Calculated properties

According to r2SCAN, Li3TaO4 (C2/m) (T = 300 K) has a force from third-order IFCs as % of that from second-order IFCs at classical thermal displacements of 16, a percentage share of four-phonon interactions in the scattering of heat-conducting phonons of 11 and a tunnelling contribution as a percentage of thermal conductivity of 10.